a (11-20)-oriented Ti4NiGaN2 surface [P-6m2, #187] (7.4-Å-thick slab) was studied in LDA, where its work function equals 3.31 eV.